With r2SCAN meta-GGA, we obtain for In<sub>11</sub>Nd<sub>5</sub>Ni<sub>6</sub> [Cmmm, No. 65] a Bader volume averaged over Nd sites of 21.1 Å³, a Bader volume averaged over Ni sites of 17.2 Å³ and a Bader volume averaged over In sites of 23.5 Å³.